Simulation summary

With HSE06, we obtain for the RhCo₂Al₃(110) surface [P4/mmm] (4.1 Å film) a calculated band gap Eg of 0.00 eV.

With r²SCAN+SOC, we obtain for LaCrF₆ [Fm3̄m] a calculated band gap Eg of 3.37 eV.

With PBEsol, we obtain for the In₂ZrF₆(010) surface [C2/m] (11.6 Å film) a calculated band gap Eg of 2.66 eV.

Calculations on Ti₄RuCoCu₂ [P4mm] with HISS yield a calculated band gap Eg of 0.00 eV.

Calculations on the PdAuCuSn₂(112̄0) surface [P3m1] (4.4 Å film) with r2SCAN yield a calculated band gap Eg of 0.00 eV.

Calculations on Li₂CuTaTe₄ [P4̄2m] with GW (G0W0@HSE06) yield a calculated band gap Eg of 2.60 eV.

Calculations on Na₃Cu₃P₂Se₇S [P1] with HSE06 yield a calculated band gap Eg of 2.17 eV.

Calculations on a film with its surfaces parallel to the (100) planes of Rb₂NbO₃F (about 10 Å thick, with Cs for the outermost Rb) with r2SCAN yield a calculated band gap Eg of 0.64 eV.